| Formula | Symmetry | System | lab value | Functional | Remark | Result |
|---|---|---|---|---|---|---|
| HfTiVS$_6$ | P3m1 | - | - | r2SCAN+D3(BJ) | - | volume 19.6 Å³ per atom |
| TaFe$_2$B | Cmcm | - | - | PBEsol | - | Poisson's ratio (Hill average) 0.256; longitudinal speed of sound in a polycrystal 6.354 km/s; transverse speed of sound in a polycrystal 3.637 km/s; elastic Debye temperature 546.3 K |
| V$_3$Al$_2$ | P4/mbm | at a pressure of 10 GPa | - | PBEsol | - | density of states within about 0.2 eV of the Fermi level 0.514 states/eV per atom |
| FeRhPd$_2$ | P4/mmm | - | - | PET-OMat-S (machine-learned potential) | - | elastic constant C44 105.6 GPa; Poisson's ratio (Hill average) 0.281; longitudinal speed of sound in a polycrystal 4.764 km/s; transverse speed of sound in a polycrystal 2.629 km/s; elastic Debye temperature 359.1 K |
| HfTi$_3$Si$_2$C$_6$ | P3m1 | ε_[11$\bar{2}$0] = +0.8%, uniaxial | - | MACE-MPA-0 (machine-learned potential) | - | volume 12.7 Å³ per atom |
| LaCuO3 | R-3c | -1% uniaxial strain along [11-20] | - | LAK | - | density of states within about 0.2 eV of the Fermi level 0.241 states/eV per atom |
| AuRhS2 | P2/c | - | - | PET-OMat-S (machine-learned potential) | without LO-TO splitting | top optical phonon 388 cm⁻¹ |
| IrPb | Cmcm | - | - | r2SCAN | - | elastic Debye temperature 219.7 K |
| Sc2FeAl4Sn2 | I4/mmm | - | - | PBEsol+SOC | - | calculated band gap 0.00 eV |
| CuGeO3 | R3c | - | - | r2SCAN+D3(BJ) | doubtful: it includes the strain energy of another functional's geometry | energy of formation -1.25 eV per atom |
| Zr$_5$Se$_8$Te$_2$ | P3m1 | -3% (0001) biaxial strain, out-of-plane dimension fixed | - | rev-vdW-DF2 | - | density of states within about 0.4 eV of the Fermi level 0.261 states/eV per atom; energy relative to the unstrained cell 17.27 meV/atom; mean in-plane stress, positive in tension -3.885 GPa |
| cubic perovskite TlMnF$_3$ | - | - | density 6.79 g/cm³ (cubic perovskite), a = 4.25 Å (perovskite) | r2SCAN | - | density 6.941 g/cm³; mean distance to the nearest neighbour 2.290 Å; lattice constant a 4.230 Å; mean distance from the F site to its 2 nearest neighbours 2.115 Å |